Computed values

* C13H9AgN4O3 (space group Cc): r2SCAN+rVV10 hole mass (at 2° from the normal to the bc plane) 23 m_e, hole mass (along b) 32 m_e, hole mass (at 2° from c) 38 m_e
* triclinic WMo<sub>2</sub> (space group P-1, no. 2): DFT-r2SCAN elastic constant (C45) -23.9 GPa, elastic constant (C46) 0.1 GPa, elastic constant (C56) 0.2 GPa
* monoclinic C<sub>12</sub>H<sub>14</sub>N<sub>2</sub>O<sub>8</sub>S<sub>2</sub> (space group P2<sub>1</sub>/c, no. 14): r2SCAN+rVV10 hole mass (along a) 31 m_e, hole mass (along b) 31 m_e
* monoclinic Li<sub>2</sub>Ti<sub>3</sub>S<sub>6</sub> (space group C2/m, no. 12): DFT-HSE06 calculated least direct gap 0.93 eV
* hexagonal Sc<sub>3</sub>Zr<sub>3</sub>IrTe<sub>2</sub> (space group P-62m, no. 189): DFT-r2SCAN volume 22 Å³ per atom
* orthorhombic ordered PtIn<sub>0.5</sub>Ga<sub>1.5</sub> (space group Pmc2<sub>1</sub>, no. 26): DFT-r2SCAN colour CIELAB (L*) 81, colour CIELAB (a*) 1, colour CIELAB (b*) 3, colour CIELAB (C*) 3
* SrNiPuO6 (space group C2/c): r2SCAN+U energy above hull 124 meV/atom, density 6.31 g/cm³
* rhombohedral Co<sub>2</sub>NiPtAl<sub>4</sub> (space group R-3m, no. 166): DFT-r2SCAN states at the Fermi level 0.21 per eV per atom
* tetragonal Y<sub>2</sub>TiGe<sub>2</sub> (space group P4/mbm, no. 127): DFT-r2SCAN states at the Fermi level per eV per atom of its element (Y 4d) 0.43, states at the Fermi level per eV per atom of its element (Ti 3d) 0.95, states at the Fermi level per eV per atom of its element (Ge 4s) 0.004, states at the Fermi level per eV per atom of its element (Ge 4p) 0.10
* SrBr2·6H2O (space group P321): r2SCAN+rVV10 gap slope with pressure 101 meV/GPa, calculated gap slope with log volume -2.34 eV, calculated least direct gap slope with log volume -2.34 eV, hydrostatic bulk modulus 23.2 GPa
* monoclinic Na<sub>4</sub>LiIO<sub>6</sub> (space group C2/m, no. 12): DFT-r2SCAN mean electron mass 0.57 electron masses
* orthorhombic HfO<sub>2</sub> (space group Pbcn, no. 60): DFT-r2SCAN hole mass (along b) 2.8 m_e, hole mass (along a) 3.1 m_e, hole mass (along c) 3.7 m_e
* Cs3RbK4Cl8 (space group R-3m): r2SCAN+rVV10 mean electron mass 0.44 electron masses
* monoclinic Sn<sub>2</sub>GeF<sub>8</sub> (space group C2/m, no. 12): r2SCAN+rVV10 electrons per atom (filled shells, Sn 5s) 1.8, band centre from the valence band top (filled shells, Sn 5s) -2.76 eV, electrons per atom (filled shells, Sn 5p) 0.8, band centre from the valence band top (filled shells, Sn 5p) -3.49 eV, electrons per atom (filled shells, Ge 4s) 0.5, band centre from the valence band top (filled shells, Ge 4s) -9.26 eV
* monoclinic IrSbSe<sub>4</sub> (space group C2/m, no. 12): r2SCAN+rVV10 gap slope with pressure -302 meV/GPa, calculated gap slope with log volume 7.75 eV, calculated least direct gap slope with log volume 4.22 eV, hydrostatic bulk modulus 25.6 GPa
* orthorhombic Ni<sub>6</sub>CuAl<sub>5</sub> (space group Immm, no. 71): DFT-r2SCAN resistivity times mean free path along worst axis 9.35 ×10⁻¹⁶ Ω m²